Computed values

Q: What does r²SCAN give for an In atom (bonded to 5 O; 3.99 Å from the defect) at an O vacancy (charge 0; the missing O was bonded to 4 In; nearest metals In at 2.0 Å, In at 2.1 Å, In at 2.5 Å, In at 2.7 Å and Ga at 3.4 Å) in amorphous InGaZnO_x (In/Ga/Zn molar ratio 4/1/1) (remark: such values missed their lab check, which had only other elements; a learned potential made the glass)?
A: The ¹¹⁵In quadrupole coupling C_Q (eQV_zz/h) is 312 MHz and the asymmetry η_Q of the quadrupole coupling tensor is 0.24.

Task: estimate the r²SCAN result for an In atom (bonded to 6 O; 3.85 Å from the defect) at an O vacancy (charge +2; the missing O was bonded to 4 In; nearest metals In at 2.0 Å, In at 2.2 Å, In at 2.3 Å, In at 2.3 Å and Ga at 3.4 Å) in amorphous InGaZnO_x (In/Ga/Zn molar ratio 10/1/1) (remark: such values missed their lab check, which had only other elements; a learned potential made the glass).
Answer: ¹¹⁵In quadrupole coupling C_Q (eQV_zz/h) -197 MHz and asymmetry η_Q of the quadrupole coupling tensor 0.52

Q: What does HSE06 on r2SCAN geometries give for an In atom (bonded to 5 O; to 6 O without the defect; 2.79 Å from the defect) at an O vacancy holding one H (charge +1; as H on metal; the missing O was bonded to 3 In and 1 Zn; nearest metals Zn at 1.8 Å, In at 2.2 Å, In at 2.3 Å, In at 2.8 Å and In at 2.9 Å) in amorphous In-Zn oxide (In:Zn = 1:1) (remark: such values missed their lab check, which had only other elements; a learned potential made the glass)?
A: The ¹¹⁵In quadrupole coupling C_Q (eQV_zz/h) is 180 MHz.

Q: What does LAK on r2SCAN geometries give for an In atom (bonded to 6 O; 3.63 Å from the defect) at an O vacancy holding two H (charge 0; as two H on metals; the missing O was bonded to 1 In, 1 Ga and 1 Zn; nearest metals Ga at 1.7 Å, Zn at 2.0 Å, In at 2.6 Å, Zn at 3.0 Å and In at 3.6 Å) in InGaZnO₄ in a low-density amorphous state at 5.24 g/cm³ (remark: such values missed their lab check, which had only other elements; a learned potential made the glass; includes a lasting rearrangement of the glass)?
A: The ¹¹⁵In quadrupole coupling C_Q (eQV_zz/h) is 191 MHz.

Q: What does LAK on r2SCAN geometries give for an In atom (bonded to 5 O; 3.10 Å from the defect) at an O vacancy holding two H (charge +2; as one H on metal and a hydroxyl; the missing O was bonded to 4 Zn; nearest metals Zn at 1.7 Å, Zn at 2.0 Å, Zn at 2.2 Å, Zn at 2.6 Å and In at 3.1 Å) in amorphous In-Zn oxide (In:Zn = 1:5) (remark: such values missed their lab check, which had only other elements; a learned potential made the glass; includes a lasting rearrangement of the glass)?
A: The ¹¹⁵In quadrupole coupling C_Q (eQV_zz/h) is -206 MHz.

Q: What does HSE06 on r2SCAN geometries give for an In atom (bonded to 4 O and 1 H; to 5 O without the defect; 2.26 Å from the defect) at an O vacancy holding one H (charge +1; as H on metal; the missing O was bonded to 2 In and 1 Ga; nearest metals Ga at 1.9 Å, In at 2.3 Å, In at 2.3 Å, Zn at 3.0 Å and In at 3.7 Å) in amorphous In-Ga-Zn oxide (In:Ga:Zn = 1:2:1) (remark: such values missed their lab check, which had only other elements; a learned potential made the glass)?
A: The ¹¹⁵In quadrupole coupling C_Q (eQV_zz/h) is -296 MHz.

Q: What does HSE06 on r2SCAN geometries give for an In atom (bonded to 5 O; 2.56 Å from the defect) at interstitial H (charge -1; as a hydroxyl; nearest metals In at 2.6 Å, In at 2.7 Å, In at 2.7 Å, In at 2.9 Å and In at 3.5 Å) in amorphous In2O3 (remark: such values missed their lab check, which had only other elements; a learned potential made the glass; it may ionize in a larger cell; metals trap two of the electrons, and in HSE06 such forms are almost never as stable as charge +1; includes a lasting rearrangement of the glass)?
A: The ¹¹⁵In quadrupole coupling C_Q (eQV_zz/h) is 384 MHz.

Task: estimate the r²SCAN result for an In atom (bonded to 6 O at 2.09 to 2.43 Å) in amorphous InGaZnO_x (In/Ga/Zn molar ratio 3/2/1) (defect-free quenched configuration #5) (remark: such values missed their lab check, which had only other elements; a learned potential made the glass).
Answer: ¹¹⁵In quadrupole coupling C_Q (eQV_zz/h) 209 MHz and asymmetry η_Q of the quadrupole coupling tensor 0.82

Q: What does LAK on r2SCAN geometries give for an In atom (bonded to 5 O and 1 H; to 6 O without the defect; 1.97 Å from the defect) at an O vacancy holding two H (charge +2; as one H on metal and a hydroxyl; the missing O was bonded to 4 In; nearest metals In at 2.1 Å, In at 2.2 Å, In at 2.5 Å, In at 2.6 Å and Ga at 3.6 Å) in amorphous In-Ga oxide (In:Ga = 2:1) (remark: such values missed their lab check, which had only other elements; a learned potential made the glass)?
A: The ¹¹⁵In quadrupole coupling C_Q (eQV_zz/h) is 83 MHz.

Q: What does LAK on r2SCAN geometries give for an In atom (bonded to 5 O; 3.74 Å from the defect) at an O vacancy with one H 3.9 Å away (charge -1; as H on metal; the missing O was bonded to 2 In and 1 Zn; the metals nearest to the vacant site are Ga at 1.1 Å, Zn at 1.8 Å, Zn at 2.0 Å, In at 3.3 Å and Zn at 3.4 Å) in amorphous InGaZnO_x (In/Ga/Zn molar ratio 3/1/1) (remark: such values missed their lab check, which had only other elements; a learned potential made the glass; it may ionize in a larger cell; metals trap two of the electrons, and in HSE06 such forms are almost never as stable as charge +1)?
A: The ¹¹⁵In quadrupole coupling C_Q (eQV_zz/h) is 301 MHz.

Q: What does HSE06 on r2SCAN geometries give for an In atom (bonded to 4 O at 2.00 to 2.10 Å) (the lower in coupling of 2 such) in amorphous In-Ga-Zn oxide (In:Ga:Zn = 2:1:2) (defect-free, quenched sample 6) (remark: such values missed their lab check, which had only other elements; a learned potential made the glass)?
A: The ¹¹⁵In quadrupole coupling C_Q (eQV_zz/h) is -263 MHz.

Task: estimate the r²SCAN result for an In atom (bonded to 5 O; 2.71 Å from the defect) at interstitial H (charge +1; as a hydroxyl; nearest metals Zn at 2.3 Å, In at 2.5 Å, In at 2.5 Å, In at 2.7 Å and In at 2.8 Å) in non-crystalline In-Zn oxide of metal composition In:Zn = 1:3 (remark: such values missed their lab check, which had only other elements; a learned potential made the glass).
Answer: ¹¹⁵In quadrupole coupling C_Q (eQV_zz/h) -190 MHz and asymmetry η_Q of the quadrupole coupling tensor 0.66

Task: estimate the r²SCAN result for an In atom (bonded to 6 O; to 5 O without the defect; 3.52 Å from the defect) at interstitial H (charge -1; as a hydroxyl; nearest metals Zn at 2.3 Å, Zn at 2.6 Å, In at 2.7 Å, In at 2.7 Å and In at 3.0 Å) in amorphous In-Zn oxide (In:Zn = 5:1) (remark: such values missed their lab check, which had only other elements; a learned potential made the glass; it may ionize in a larger cell; metals trap two of the electrons, and in HSE06 such forms are almost never as stable as charge +1; includes a lasting rearrangement of the glass).
Answer: ¹¹⁵In quadrupole coupling C_Q (eQV_zz/h) -223 MHz and asymmetry η_Q of the quadrupole coupling tensor 0.60

Q: What does r²SCAN give for an In atom (bonded to 6 O and 1 H; to 6 O without the defect; 2.30 Å from the defect) at interstitial H (charge -1; as H on metal; nearest metals Ga at 1.8 Å, In at 2.1 Å, In at 2.3 Å, In at 3.0 Å and Ga at 3.3 Å) in non-crystalline In-Ga oxide of metal composition In:Ga = 1:1 (remark: such values missed their lab check, which had only other elements; a learned potential made the glass; usually not the lowest form at this charge)?
A: The ¹¹⁵In quadrupole coupling C_Q (eQV_zz/h) is -193 MHz and the asymmetry η_Q of the quadrupole coupling tensor is 0.33.

Q: What does LAK on r2SCAN geometries give for an In atom (bonded to 6 O; 2.61 Å from the defect) at interstitial H (charge +1; as a hydroxyl; nearest metals Ga at 2.3 Å, In at 2.6 Å, In at 2.6 Å, Ga at 2.7 Å and Ga at 2.7 Å) in non-crystalline In-Ga oxide of metal composition In:Ga = 1:2 (remark: such values missed their lab check, which had only other elements; a learned potential made the glass; the sign means little, as η is near 1)?
A: The ¹¹⁵In quadrupole coupling C_Q (eQV_zz/h) is 205 MHz.

Task: estimate the LAK on r2SCAN geometries result for an In atom (bonded to 6 O; 3.98 Å from the defect) at an O vacancy (charge +2; the missing O was bonded to 2 In, 1 Ga and 1 Zn; nearest metals In at 2.0 Å, Zn at 2.0 Å, In at 2.4 Å, Ga at 2.6 Å and Ga at 3.6 Å) in amorphous In-Ga-Zn oxide (In:Ga:Zn = 2:3:1) (remark: such values missed their lab check, which had only other elements; a learned potential made the glass).
Answer: ¹¹⁵In quadrupole coupling C_Q (eQV_zz/h) -159 MHz

Task: estimate the LAK on r2SCAN geometries result for an In atom (with a share of the trapped electrons; neighbours O at 2.17, 2.17, 2.18 and 2.48 Å; nearest metal Zn at 2.59 Å; 2.36 Å from the defect) at an O vacancy holding one H (charge -1; as H on metal; the missing O was bonded to 2 In and 2 Zn; nearest metals Zn at 2.0 Å, In at 2.0 Å, Zn at 2.2 Å, In at 2.4 Å and Zn at 3.1 Å) in amorphous InGaZnO_x (In/Ga/Zn molar ratio 5/1/6) (remark: such values missed their lab check, which had only other elements; a learned potential made the glass; it may ionize in a larger cell; metals trap two of the electrons, and in HSE06 such forms are almost never as stable as charge +1).
Answer: ¹¹⁵In quadrupole coupling C_Q (eQV_zz/h) -288 MHz and asymmetry η_Q of the quadrupole coupling tensor 0.29

Task: estimate the LAK on r2SCAN geometries result for an In atom (bonded to 6 O; 3.99 Å from the defect) at an O vacancy holding one H (charge +1; as H on metal; the missing O was bonded to 4 Zn; nearest metals Zn at 1.8 Å, Zn at 1.8 Å, Zn at 2.0 Å, Zn at 2.4 Å and Zn at 3.1 Å) in non-crystalline In-Zn oxide of metal composition In:Zn = 1:2 (remark: such values missed their lab check, which had only other elements; a learned potential made the glass).
Answer: ¹¹⁵In quadrupole coupling C_Q (eQV_zz/h) 171 MHz

Task: estimate the r²SCAN result for an In atom (bonded to 5 O; 3.30 Å from the defect) at an O vacancy holding two H (charge 0; as two H on metals; the missing O was bonded to 1 In, 1 Ga and 2 Zn; nearest metals Zn at 1.9 Å, Zn at 2.0 Å, In at 2.2 Å, Ga at 2.3 Å and Ga at 3.6 Å) in amorphous In-Ga-Zn oxide (In:Ga:Zn = 1:4:1) (remark: such values missed their lab check, which had only other elements; a learned potential made the glass; includes a lasting rearrangement of the glass).
Answer: ¹¹⁵In quadrupole coupling C_Q (eQV_zz/h) -143 MHz and asymmetry η_Q of the quadrupole coupling tensor 0.63

Q: What does HSE06 on r2SCAN geometries give for an In atom (bonded to 6 O at 2.11 to 2.53 Å) in amorphous In-Ga-Zn oxide (In:Ga:Zn = 2:1:3) (defect-free, quenched sample 6) (remark: such values missed their lab check, which had only other elements; a learned potential made the glass)?
A: The ¹¹⁵In quadrupole coupling C_Q (eQV_zz/h) is 154 MHz.

Task: estimate the HSE06 on r2SCAN geometries result for an In atom (bonded to 5 O; 3.64 Å from the defect) at an O vacancy holding two H (charge +2; as one H on metal and a hydroxyl; the missing O was bonded to 2 In and 2 Ga; nearest metals Ga at 1.8 Å, In at 2.4 Å, Ga at 2.4 Å, In at 2.4 Å and Ga at 3.4 Å) in amorphous In-Ga oxide (In:Ga = 3:1) (remark: such values missed their lab check, which had only other elements; a learned potential made the glass).
Answer: ¹¹⁵In quadrupole coupling C_Q (eQV_zz/h) 165 MHz

Task: estimate the HSE06 on r2SCAN geometries result for an In atom (bonded to 5 O; to 6 O without the defect; 2.02 Å from the defect) at an O vacancy with one H 2.4 Å away (charge -1; as H on metal; the missing O was bonded to 1 In, 1 Ga and 2 Zn; the metals nearest to the vacant site are Zn at 1.5 Å, Zn at 1.6 Å, In at 2.0 Å, Ga at 3.0 Å and Ga at 3.6 Å) in amorphous In-Ga-Zn oxide (In:Ga:Zn = 1:1:2) (remark: such values missed their lab check, which had only other elements; a learned potential made the glass; it may ionize in a larger cell; metals trap two of the electrons, and in HSE06 such forms are almost never as stable as charge +1; includes a lasting rearrangement of the glass).
Answer: ¹¹⁵In quadrupole coupling C_Q (eQV_zz/h) -336 MHz

Task: estimate the HSE06 on r2SCAN geometries result for an In atom (bonded to 6 O at 2.11 to 2.35 Å) in non-crystalline In-Ga oxide of metal composition In:Ga = 1:5 (defect-free quenched configuration #8) (remark: such values missed their lab check, which had only other elements; a learned potential made the glass).
Answer: ¹¹⁵In quadrupole coupling C_Q (eQV_zz/h) 182 MHz

Task: estimate the LAK on r2SCAN geometries result for an In atom (bonded to 5 O and 1 H; to 5 O without the defect; 1.88 Å from the defect) at an O vacancy with one H 2.3 Å away (charge -1; as H on metal; the missing O was bonded to 1 Ga and 3 Zn; the metals nearest to the vacant site are Ga at 1.5 Å, Zn at 1.7 Å, Zn at 1.7 Å, Zn at 2.6 Å and In at 3.4 Å) in amorphous InGaZnO_x (In/Ga/Zn molar ratio 1/3/6) (remark: such values missed their lab check, which had only other elements; a learned potential made the glass; metals trap two of the electrons, and in HSE06 such forms are almost never as stable as charge +1).
Answer: ¹¹⁵In quadrupole coupling C_Q (eQV_zz/h) -104 MHz